Relaxed structures from a DFT study of these cases:
- solid Pd(C11H5F6N2)(hfac) (C11H5F6N2 has SMILES FC(F)(F)c1cc(C(F)(F)F)c(-c2ccccn2)[n-]1); molecular crystal
- gaseous Pd(C11H5F6N2)(hfac) (C11H5F6N2 has SMILES FC(F)(F)c1cc(C(F)(F)F)c(-c2ccccn2)[n-]1)

They can include metastable forms, forms that only their symmetry keeps from distorting, and reference structures, such as a clean host or a free molecule. Many lattices were held, and may come from another functional.

The crystal (PdC16H6N2O2F12), relaxed in rev-vdW-DF2 with the lattice free:
{"group": "P-1", "cell": {"a": 13.251, "b": 15.834, "c": 19.275, "alpha": 85.23, "beta": 85.65, "gamma": 66.25}, "sites": [["C", "2i", 0.0317, 0.1539, 0.4885], ["C", "2i", 0.0583, 0.6592, 0.0998], ["C", "2i", 0.0595, 0.8194, 0.8871], ["C", "2i", 0.0698, 0.1479, 0.555], ["C", "2i", 0.0718, 0.0868, 0.8412], ["C", "2i", 0.0721, 0.0715, 0.7634], ["C", "2i", 0.0877, 0.6301, 0.0323], ["C", "2i", 0.0893, 0.5554, 0.8712], ["C", "2i", 0.0912, 0.352, 0.7026], ["C", "2i", 0.0992, 0.1558, 0.4301], ["C", "2i", 0.1059, 0.7889, 0.822], ["C", "2i", 0.1281, 0.3899, 0.3715], ["C", "2i", 0.1296, 0.6835, 0.1354], ["C", "2i", 0.1531, 0.1295, 0.9354], ["C", "2i", 0.1537, 0.1096, 0.8659], ["C", "2i", 0.1637, 0.6273, 0.5446], ["C", "2i", 0.1666, 0.3636, 0.6451], ["C", "2i", 0.1714, 0.6256, 0.4172], ["C", "2i", 0.1761, 0.1426, 0.561], ["C", "2i", 0.1898, 0.6232, 0.0015], ["C", "2i", 0.1953, 0.5641, 0.8767], ["C", "2i", 0.2023, 0.1648, 0.2642], ["C", "2i", 0.2061, 0.15, 0.4386], ["C", "2i", 0.2086, 0.7901, 0.8014], ["C", "2i", 0.21, 0.3913, 0.3226], ["C", "2i", 0.2122, 0.8516, 0.9111], ["C", "2i", 0.2141, 0.641, 0.6098], ["C", "2i", 0.2157, 0.631, 0.4796], ["C", "2i", 0.2255, 0.9417, 0.1463], ["C", "2i", 0.23, 0.6758, 0.1029], ["C", "2i", 0.2337, 0.5932, 0.9328], ["C", "2i", 0.2363, 0.3862, 0.4646], ["C", "2i", 0.2371, 0.6342, 0.3493], ["C", "2i", 0.2382, 0.3798, 0.5396], ["C", "2i", 0.2395, 0.1635, 0.9563], ["C", "2i", 0.2577, 0.9227, 0.0719], ["C", "2i", 0.2582, 0.8824, 0.9643], ["C", "2i", 0.2619, 0.8215, 0.846], ["C", "2i", 0.2711, 0.3611, 0.6545], ["C", "2i", 0.2733, 0.3971, 0.091], ["C", "2i", 0.275, 0.8975, 0.4489], ["C", "2i", 0.2777, 0.5452, 0.8231], ["C", "2i", 0.2868, 0.1507, 0.3843], ["C", "2i", 0.2896, 0.1576, 0.3107], ["C", "2i", 0.3074, 0.3909, 0.3459], ["C", "2i", 0.3169, 0.3716, 0.588], ["C", "2i", 0.3203, 0.3892, 0.417], ["C", "2i", 0.3544, 0.9229, 0.038], ["C", "2i", 0.3552, 0.8976, 0.9698], ["C", "2i", 0.3632, 0.5634, 0.8474], ["C", "2i", 0.3635, 0.3594, 0.9712], ["C", "2i", 0.3716, 0.3833, 0.0383], ["C", "2i", 0.392, 0.8956, 0.4343], ["C", "2i", 0.3929, 0.1574, 0.288], ["C", "2i", 0.4268, 0.3748, 0.5758], ["C", "2i", 0.4276, 0.9053, 0.365], ["C", "2i", 0.4302, 0.089, 0.7292], ["C", "2i", 0.4372, 0.3053, 0.8507], ["C", "2i", 0.4385, 0.849, 0.6505], ["C", "2i", 0.4427, 0.8904, 0.9158], ["C", "2i", 0.4499, 0.15, 0.348], ["C", "2i", 0.4508, 0.3368, 0.9214], ["C", "2i", 0.4645, 0.5573, 0.8052], ["C", "2i", 0.4655, 0.1015, 0.6528], ["F", "2i", 0.0012, 0.3639, 0.1167], ["F", "2i", 0.005, 0.5716, 0.2892], ["F", "2i", 0.0169, 0.8595, 0.266], ["F", "2i", 0.0616, 0.2795, 0.6949], ["F", "2i", 0.0643, 0.9904, 0.7542], ["F", "2i", 0.076, 0.4894, 0.9183], ["F", "2i", 0.079, 0.5311, 0.8066], ["F", "2i", 0.108, 0.2457, 0.271], ["F", "2i", 0.1287, 0.017, 0.1559], ["F", "2i", 0.1415, 0.3336, 0.7648], ["F", "2i", 0.1433, 0.7205, 0.6396], ["F", "2i", 0.164, 0.0712, 0.727], ["F", "2i", 0.1659, 0.0948, 0.2777], ["F", "2i", 0.178, 0.4179, 0.0584], ["F", "2i", 0.2003, 0.2574, 0.9412], ["F", "2i", 0.2052, 0.6058, 0.2939], ["F", "2i", 0.2098, 0.9345, 0.3936], ["F", "2i", 0.2144, 0.8685, 0.1846], ["F", "2i", 0.2213, 0.7247, 0.3352], ["F", "2i", 0.2236, 0.947, 0.5048], ["F", "2i", 0.2285, 0.5702, 0.6582], ["F", "2i", 0.2363, 0.1635, 0.1959], ["F", "2i", 0.2566, 0.1488, 0.025], ["F", "2i", 0.2573, 0.4661, 0.1335], ["F", "2i", 0.2797, 0.8101, 0.4633], ["F", "2i", 0.2913, 0.319, 0.1325], ["F", "2i", 0.3047, 0.9587, 0.1765], ["F", "2i", 0.3119, 0.6483, 0.5963], ["F", "2i", 0.3296, 0.3271, 0.8381], ["F", "2i", 0.3379, 0.1247, 0.9205], ["F", "2i", 0.3471, 0.5842, 0.3554], ["F", "2i", 0.357, 0.1716, 0.7529], ["F", "2i", 0.3609, 0.9292, 0.6232], ["F", "2i", 0.3775, 0.0308, 0.7348], ["F", "2i", 0.4008, 0.8356, 0.7169], ["F", "2i", 0.403, 0.9436, 0.856], ["F", "2i", 0.4224, 0.459, 0.5468], ["F", "2i", 0.4377, 0.7789, 0.6135], ["F", "2i", 0.4401, 0.5093, 0.1702], ["F", "2i", 0.4578, 0.5368, 0.7385], ["F", "2i", 0.4791, 0.6389, 0.7997], ["F", "2i", 0.4798, 0.0834, 0.0618], ["F", "2i", 0.4801, 0.3439, 0.7972], ["F", "2i", 0.4804, 0.3584, 0.6361], ["F", "2i", 0.4843, 0.945, 0.2283], ["F", "2i", 0.4919, 0.212, 0.849], ["F", "2i", 0.4957, 0.3108, 0.5305], ["F", "2i", 0.4987, 0.8016, 0.894], ["H", "2i", 0.0189, 0.1472, 0.602], ["H", "2i", 0.0199, 0.3376, 0.8755], ["H", "2i", 0.0203, 0.18, 0.0938], ["H", "2i", 0.0327, 0.611, 0.004], ["H", "2i", 0.0499, 0.3908, 0.3565], ["H", "2i", 0.0511, 0.8429, 0.5181], ["H", "2i", 0.0613, 0.7648, 0.7886], ["H", "2i", 0.0702, 0.1609, 0.378], ["H", "2i", 0.1093, 0.7073, 0.1882], ["H", "2i", 0.1964, 0.3932, 0.2673], ["H", "2i", 0.2111, 0.1371, 0.6114], ["H", "2i", 0.2198, 0.1125, 0.8299], ["H", "2i", 0.2475, 0.7665, 0.7506], ["H", "2i", 0.2755, 0.5222, 0.7721], ["H", "2i", 0.2864, 0.3574, 0.9577], ["H", "2i", 0.2896, 0.6927, 0.1284], ["H", "2i", 0.2942, 0.6382, 0.4771], ["H", "2i", 0.309, 0.3527, 0.704], ["H", "2i", 0.3428, 0.8212, 0.8312], ["H", "2i", 0.3704, 0.9188, 0.3237], ["H", "2i", 0.3733, 0.3922, 0.3087], ["H", "2i", 0.3961, 0.3885, 0.4357], ["H", "2i", 0.4165, 0.9395, 0.0604], ["H", "2i", 0.4229, 0.1626, 0.2345], ["N", "2i", 0.1111, 0.8499, 0.93], ["N", "2i", 0.1412, 0.3871, 0.4402], ["N", "2i", 0.1462, 0.3756, 0.5756], ["N", "2i", 0.1991, 0.8992, 0.0272], ["N", "2i", 0.242, 0.1431, 0.5045], ["N", "2i", 0.2592, 0.6457, 0.0383], ["N", "2i", 0.3367, 0.592, 0.9139], ["N", "2i", 0.386, 0.1456, 0.406], ["O", "2i", 0.0112, 0.9207, 0.1254], ["O", "2i", 0.0736, 0.6165, 0.5592], ["O", "2i", 0.081, 0.6186, 0.408], ["O", "2i", 0.0837, 0.1308, 0.9854], ["O", "2i", 0.386, 0.1185, 0.6129], ["O", "2i", 0.444, 0.8835, 0.4897], ["O", "2i", 0.4514, 0.3936, 0.0639], ["O", "2i", 0.4523, 0.6661, 0.0731], ["Pd", "2i", 0.027, 0.3842, 0.5137], ["Pd", "2i", 0.0539, 0.889, 0.0264], ["Pd", "2i", 0.3979, 0.1312, 0.5095], ["Pd", "2i", 0.405, 0.6277, 0.9895]]}

A free molecule (16 C, 12 F, 6 H, 2 N, 2 O and 1 Pd atoms), relaxed in rev-vdW-DF2:
39
pbc="F F F"
H 2.631 -3.736 -3.122
H 1.116 -2.197 -4.431
H 2.812 -3.454 -0.663
H -3.293 3.601 -1.138
H 1.929 -1.424 4.081
H -0.157 -0.435 -3.179
F -3.352 2.834 2.41
F -3.521 4.505 0.995
F -1.657 4.203 2.115
F -1.659 2.534 -4.269
F -3.319 1.156 -3.853
F -3.549 3.304 -3.455
F 4.136 -3.012 1.285
F 3.377 -3.442 3.302
F 2.429 -4.364 1.546
F -1.275 0.623 3.364
F 0.412 1.998 3.038
F 0.461 0.569 4.703
O -1.296 1.783 0.832
O -1.28 1.064 -1.963
C 2.059 -2.956 -2.618
C 1.222 -2.108 -3.35
C 2.163 -2.804 -1.244
C -2.571 2.816 -0.934
C 1.638 -1.286 3.045
C 0.513 -1.128 -2.672
C 1.427 -1.798 -0.597
C 1.424 -1.499 0.807
C -2.124 2.637 0.381
C -2.125 2.025 -1.99
C 2.058 -2.044 1.943
C 0.767 -0.31 2.557
N 0.614 -0.981 -1.339
N 0.636 -0.438 1.205
C -2.672 3.56 1.488
C -2.674 2.267 -3.403
C 2.984 -3.195 2.023
C 0.089 0.718 3.395
Pd -0.372 0.416 -0.298

A free molecule (16 C, 12 F, 6 H, 2 N, 2 O and 1 Pd atoms), relaxed in rev-vdW-DF2:
39
pbc="F F F"
H 2.667 -3.707 -3.128
H 1.199 -2.127 -4.443
H 2.8 -3.465 -0.661
H -3.305 3.591 -1.134
H 1.888 -1.456 4.088
H -0.08 -0.37 -3.19
F -3.536 2.667 2.338
F -3.614 4.422 1.02
F -1.832 4.052 2.247
F -3.482 3.365 -3.466
F -1.523 2.716 -4.218
F -3.144 1.254 -3.964
F 4.121 -3.016 1.3
F 3.348 -3.465 3.308
F 2.42 -4.38 1.538
F 0.389 1.977 3.025
F 0.449 0.563 4.703
F -1.296 0.606 3.375
O -1.339 1.744 0.841
O -1.226 1.112 -1.973
C 2.095 -2.926 -2.624
C 1.284 -2.056 -3.36
C 2.173 -2.796 -1.246
C -2.576 2.811 -0.932
C 1.605 -1.313 3.051
C 0.572 -1.079 -2.681
C 1.437 -1.791 -0.599
C 1.411 -1.511 0.809
C -2.173 2.593 0.392
C -2.079 2.065 -1.997
C 2.033 -2.065 1.948
C 0.741 -0.332 2.561
N 0.648 -0.953 -1.344
N 0.621 -0.452 1.207
C -2.796 3.45 1.512
C -2.569 2.362 -3.423
C 2.965 -3.211 2.027
C 0.068 0.701 3.396
Pd -0.362 0.423 -0.3
